Computed values

Within r2SCAN with a full core hole, an O atom (neighbours Zn at 1.91 Å (which has 4 O), In at 2.02 Å (6 O), In at 2.03 Å (6 O)) in amorphous In-Ga-Zn oxide (In:Ga:Zn = 3:1:1) (defect-free, quenched sample 1, 1 eV broadening, energy scale calibrated to ZnO's measured peak) (remark: such values missed their lab check; a learned potential made the glass) is found to have an O K-edge onset energy (σ = 0.25 Mb) of 531.53 eV, a center of mass of the O K-edge XAS spectrum between 528 and 548 eV of 538.73 eV, a photon energy of the 1st of 4 absorption maxima at the oxygen K edge of 533.9 eV, an O K-edge XAS peak position (peak 2 of 4) of 536.0 eV, an oxygen K-edge NEXAFS peak position (3rd peak out of 4) of 539.9 eV and a position of the 4th of 4 absorption peaks at the O K edge of 544.2 eV.
A Cl atom (bonded to Mo) of intact adsorbed MoCl5 on uncovered (0001) face of ruthenium (coverage 0.99 per nm²) was studied in r2SCAN ΔSCF on r2SCAN+rVV10 geometries (remark: not checked against measurements), where its initial-state contribution to the Cl 2p3/2 core-level shift relative to Cl bonded to H in gas-phase HCl, with the work function of the adsorbate-free surface added equals -1.16 eV.
F on O's site next to interstitial H in anatase TiO2 (I41/amd) (charge +2, C1 but nearly Cs symmetry, local vibrational mode: the 2nd highest of 2, a bend or wag of H across its bond to O) was studied in DFT (r2SCAN) (remark: the defect's name may not fit its relaxed structure), where its ν$_{harm}$ equals 942 cm^-1 and its harmonic vibrational frequency with ¹⁸O substituted for ¹⁶O at an O site 0.98 Å from the defect H atom equals 939 cm^-1.
the asymmetric 41.0° grain boundary (1 -11 7)/(3 -3 1) (Σ57) in CsCl-type RuAl was studied in RPBE (remark: not checked against measurements), where its GB energy equals 1.61 J/m2.
Within r2SCAN+rVV10, the etch step (*Ge)SiCl3 + *Ge-Cl → *Ge-*Ge + SiCl4(g), where the two that stay were already bonded before the step (SiCl4 leaving, with a neighbour's Cl; once the site has reacted with 2 HCl) on Si0.5Ge0.5(100)-(2×1), with one Cl on each dimer atom (at the Si that starts bonded to Cl at 2.03, Cl at 2.03, Cl at 2.04 and Ge at 2.43 Å, whose 2.43 Å bond breaks, 1.22 nm² cell) (remark: includes the strain of a crowded layer; one random arrangement of the alloy) is found to have a Si-Cl distance at the transition state (a bond that the reaction forms) of 2.33 Å, a germanium–chlorine separation in the transition state for the bond that breaks of 2.34 Å and a silicon–germanium separation in the transition state for the bond that breaks of 3.33 Å.
Within PBE0-D3(BJ) on r2SCAN+rVV10 geometries, the reaction Si-N + HF → Si-F + H-N of one molecule with one Si-N bond in amorphous Si2N2O (at one 1.75 Å bond picked as typical, with the attacked Si bonded to 1 O and 3 N, and the leaving N to 3 Si at angles of 87° and 134° to the bond) (remark: not checked against measurements; a learned potential made the glass) is found to have a pre-reactive complex energy relative to the separated reactants (free molecule and empty glass) of -0.47 eV.
Within transition-state theory on ωB97M-V//r2SCAN+rVV10, the reaction EtOH → OEt* + H* (by O-H scission; EtOH = ethanol) on OH-terminated amorphous HfO$_2$ (6.7 OH nm⁻²) (1.19 nm² cell, gas at 10 Pa) (remark: r2SCAN+rVV10 missed its lab check on sticking probabilities; one patch of a glass that a learned potential made; the product can fall back, so it assumes a further step that takes 1 s; with estimated vibrations) is found to have a log10 of net reaction events per site per second at 150 °C, disregarding competing reactions of -1.4, a log10 of net reaction events per site per second at 250 °C, disregarding competing reactions of -3.4, a log10 of net reaction events per site per second at 350 °C, disregarding competing reactions of -5.0 and a log10 of net reaction events per site per second at 450 °C, disregarding competing reactions of -6.2.
Within harmonic transition-state theory on r2SCAN+rVV10//rev-vdW-DF2, AlH$_2$(N(CH$_3$)$_2$)(a) → AlH(N(CH$_3$)$_2$)(a) + H(a) on molybdenum(110) (remark: the same calculation in rev-vdW-DF2 missed its lab check on barriers) is found to have a log10(k$_1$/s⁻¹), forward step, T = 200 °C of 12.7, a log10(k$_1$/s⁻¹), forward step, T = 300 °C of 12.8, a log10(k$_1$/s⁻¹), forward step, T = 400 °C of 12.8 and a log10 of the reactive sticking probability at 300 °C of 0.0.
the gas-phase ion-pair formation e⁻ + GeMe3(vinyl) → GeMe2(vinyl)⁺ + CH3⁻ + e⁻ was studied in ωB97M-V//ωB97X-D3(BJ) (remark: not checked against measurements), where its thermochemical reaction threshold ΔE(0 K) equals 9.51 eV.
Within r2SCAN + Landauer transport, Si segregated at the fcc Cu Σ5 (310)[001] symmetric tilt GB (substituting for Cu, 4.95 solute atoms per nm²) (remark: this method missed its lab check on pure metals' clean boundaries; may not be converged) is found to have a segregation-induced change in GB specific resistance of 0.272 fΩ m², an ASR (area-specific resistance) of 0.425 fΩ m², a mean electron reflection probability of 32.7 % and a Landauer conductance per unit cross-sectional area of 0.7695 ×10¹⁵ S/m².
Within r2SCAN-D4//PBE0-D3(BJ), the gas-phase reaction WOI2 → WOI + I (remark: not checked against measurements) is found to have a reaction enthalpy at 298 K of 322.5 kJ/mol.
A surface O atom (bonded to Mo of the adsorbate; 1.6 Å above the adsorbate-free surface's top heavy atom) beside reacted MoF6 (turned into F6MoO (with O from the slab, on Al)) on a-Al$_2$O$_3$ with F coverage of 7.2 nm⁻² (coverage 0.90 per nm²) was studied in r2SCAN on r2SCAN+rVV10 geometries (remark: one small patch, and a learned potential made the glass; the surface is metastable, as it has a lower form; other products may be lower; less sure, as electrons probably drifted into a level that the hole pulls down), where its Q$_{Bader}$ of O (final state, incl. core-hole charge) equals -0.39 e.